| compound | symmetry | case | functional | remark | E_vac − E_F [eV] |
|---|---|---|---|---|---|
| La4Sc | - | (110) film, about 8 Å thick ({100} on the underlying cubic axes) | rev-vdW-DF2 | - | 3.11 |
| tetragonal Ca2 P1 Sb2 Sc2 | I4/mmm | (100) face, t_film = 9.7 Å | HSE06 | - | 3.02 |
| monoclinic Ge1 S5 Sc5 | C2/m | (100) face, t_film = 11.0 Å | HSE06 | - | 3.46 |
| monoclinic Ge4 Ni2 Zr3 | C2/m | (010) face, t_film = 6.0 Å | HSE06 | - | 4.31 |
| Y2InSn2 | P4/mbm | (100) surface, 15.4 Å film | HISS | - | 3.43 |
| orthorhombic Ge1 Pd1 Y2 | Amm2 | (110) face, t_film = 11.5 Å | HSE12 | - | 3.76 |
| orthorhombic Ir5 V1 | Cmmm | (100) face, t_film = 7.6 Å | HSE06 | - | 5.29 |
| tetragonal Cu2 Ga1 La1 Sn1 | P4/nmm | (100) face, t_film = 10.9 Å | r²SCAN+SOC | doubtful: the cells may differ in a second way, such as a distortion that only some of them made, so their differences needn't come from the stated change | 3.97 |
| Ti5Zn4Al | P4/mmm | (101) surface, 8.3 Å film | HSE06 | - | 4.03 |
| monoclinic O2 Rb1 | C2/c | (010) face, t_film = 4.5 Å | r²SCAN | - | 3.54 |
| tetragonal Ag1 Co1 Y2 | P4/mmm | (110) face, t_film = 7.1 Å | HSE06 | doubtful | 3.13 |
| orthorhombic Si1 U1 | Pnma | (010) face, t_film = 7.0 Å | PBEsol | - | 4.00 |
| rhombohedral Mo3 W4 | R3m | (11-20) face, t_film = 11.1 Å | r²SCAN | - | 4.67 |
| monoclinic Ag2 Al1 | C2/c | (100) face, t_film = 10.6 Å | BEEF-vdW | - | 4.38 |
| rhombohedral Ga2 Ru1 Sc4 Zn1 | R-3m | (10-10) face, t_film = 4.0 Å | BEEF-vdW | - | 3.55 |
| rhombohedral Ba2 Ni2 Rh1 | R-3m | (10-10) face, t_film = 3.7 Å | PBEsol+SOC | doubtful: a label or description may not fit the structure that was computed | 2.14 |
| orthorhombic As2 La3 S1 | Immm | (100) face, t_film = 8.5 Å | GAM | - | 2.72 |
| TiTaMnIr | - | (110) film, about 9 Å thick, with Pd for the outermost Ir | HISS | - | 4.59 |
| Mn1 Rh1 Zr2 | - | (110) film, thickness ≈ 11 Å, Fe substituted for the outermost Mn | HSE12 | - | 4.12 |
| monoclinic Ca1 Ge1 Pt1 | P2₁/c | (001) face, t_film = 7.0 Å | PBEsol | - | 3.91 |
| LaScAgGa | F-43m | (110) surface, 7.6 Å film | HSE06 | - | 3.36 |
| Al3 Zn1 | - | (110) film, ~8 Å thick ({100} of the parent cubic lattice) | r²SCAN | - | 4.52 |
| Y2CoAl4Ge2 | - | (001) film, about 10 Å thick (on the ordered crystal's own axes), with Sc for the outermost Y | BEEF-vdW | - | 3.57 |
| ZrRh8Sb2 | Immm | (001) surface, 12.1 Å film | PBEsol | - | 4.87 |
| tetragonal Fe1 Ir8 | I4/mmm | (110) face, t_film = 11.4 Å | PBEsol | - | 5.56 |
| NiAuZn3 | P21/m | (010) surface, 7.3 Å film | HISS+SOC | - | 4.47 |
| monoclinic Ni1 Rh4 Zn1 | C2/m | (010) face, t_film = 15.7 Å | r²SCAN+rVV10 | - | 4.34 |
| trigonal Co2 P2 Ti1 | P-3m1 | (11-20) face, t_film = 5.4 Å | PBEsol | - | 4.59 |
| La2AgCu | - | (110) film, about 8 Å thick, with Mg for the outermost Ag | HSE06 | - | 3.17 |
| hexagonal Pt1 Ru5 | P-6m2 | (11-20) face, t_film = 8.1 Å | HSE06 | - | 4.59 |
| PtNi4CuAl4 | Amm2 | (010) surface, 5.7 Å film | HSE06 | - | 4.68 |
| monoclinic Ge1 La4 Sb1 | P2₁/m | (001) face, t_film = 8.6 Å | HSE06 | - | 3.51 |